rhombohedral W2TaC2 in No. 166 was studied in MACE-MPA-0 (machine-learned potential), where its E_form equals -0.28 eV atom⁻¹. Xe in P63/mmc was studied in HSE06+D3, where its volume per atom equals 71.8 Å3/atom. orthorhombic ordered VS0.5Se1.5 in No. 31 (on the lattice of Sn2SSe3) was studied in LDA, where its magnetization M equals 0.38 μB per atom. trigonal SnFe2Sr3O9 in No. 164 was studied in PBEsol, where its density of states within about 0.4 eV of the Fermi energy equals 0.251 states/eV per atom, its DOS spin polarization near E_F equals -19.95 % and its largest single-site spin moment (m_max) equals 2.881 μ_B.